r²SCAN+rVV10 run on α-cristobalite SiO2(101) surface with 4.9 single silanol groups per nm², band of the skeletal bend at N bonded to two C and Si (mixed with the rock of CH3 bonded to C; one mode per cell) at the reacting site after the step O-SiMe3* + SiH2(NEt2)2 → O-SiH2(NEt2)* + SiMe3(NEt2) (earlier: SiMe3(NMe2) binds at O-H and loses NMe2 as HNMe2), simulation cell of 1.6 nm² (remark: the product may have lower forms; less sure, as it couples to atoms that were held) finished: share of the assigned vibration in the band = 61 %